First-principles data

Q: What does WC give for a 2D slab of tantalum disulfide (remark: without LO-TO splitting)?
A: The maximum zone-center phonon frequency (no LO-TO splitting) is 370 cm^-1.

Task: estimate the GGA-PBE result for La<sub>2</sub>CuAl in P4/mmm, #123.
Answer: formation energy -0.25 eV/atom